1. BaAg$_2$(CN)$_4$ (No. 139): DFT-r2SCAN atomic volume 20 A^3/atom
2. CePtSb (P63mc): DFT-r2SCAN modulus of elasticity in shear 37 GPa, Young's modulus (Y) 98 GPa